First-principles data

According to r²SCAN, LaAgW$_2$O$_8$ in I$\bar{4}$ (+1.5% uniaxial strain along [110], other dimensions held) has a calculated band-gap energy of 3.3 eV.
At the r²SCAN0 level, Tl$_6$WO$_{12}$ in R$\bar{3}$ shows a calculated band-gap energy of 2.4 eV.